LDA run on Ga2TeSe (C2/m) (remark: doubtful: it includes the strain energy of another functional's geometry) finished: ΔEf = -0.41 eV/atom
LDA run on In3Sc2Sr (P4/mmm) (remark: doubtful: it includes the strain energy of another functional's geometry) finished: ΔEf = -0.49 eV/atom
LDA run on SnHgLa4Mg2 (Pmmm) finished: ΔEf = -0.41 eV/atom
MACE-MPA-0 (machine-learned potential) run on AlRh2Sc3 (P4/mmm) finished: ΔEf = -0.83 eV/atom
PET-OMat-S (machine-learned potential) run on In2IrLa (Cmcm) finished: ΔEf = -0.59 eV/atom
HSE run on VWGeSi3 (P4mm) (remark: doubtful: it includes the strain energy of another functional's geometry) finished: ΔEf = -0.31 eV/atom
rev-vdW-DF2 run on SnZrHf2Se3S5 (P1) finished: ΔEf = -1.25 eV/atom
GGA-PBEsol run on Mg2Sc2Co (I4/mmm) finished: ΔEf = -0.19 eV/atom